Computed values

Task: estimate the DFT-r2SCAN result for the (001) facet of Co-Ir compound CoIr₃ in C2/m (top layer a half-occupied layer of Co, then Ir).
Answer: Co magnetic moment (topmost sites, within atomic spheres) 2.21 μ_B